DFT results

Within PBEsol ΔSCF on r²SCAN+rVV10 geometries, a C atom (in C6H16HfN2; bonded to 3 H and C; one of 2 alike) of the adsorbed product of the step O-Hf(NEtMe)3* + H → O-Hf(NEtMe)2* + HNEtMe (earlier: Hf(NEtMe)4 binds at O-H and loses NEtMe as HNEtMe) on α-cristobalite SiO2(101) with 4.9 single silanols per nm² (coverage 0.61 per nm²) (remark: its lab check passed, but had no case like this; the product may have lower forms) is found to have a C 1s BE (vs. E_vac of the adsorbate-free surface, one-point calibration to experiment) of 290.12 eV.